Calculated properties

Within BLYP, ordered Mo<sub>0.25</sub>W<sub>0.75</sub>Pt in No. 42 (remark: doubtful: it includes the strain energy of another functional's geometry) is found to have a ΔE<sub>mix</sub> vs. Pmma MoPt and Pmma WPt of -1.756 meV per atom.